[PET-MAD-S 1.6 (machine-learned potential)] Pt2AuTe3 in P-3m1: volume = 23.7 Å³/atom
[DFT (r2SCAN)] Ba3Rh3CuIr2Sn6 in F222: volume = 24.4 Å³/atom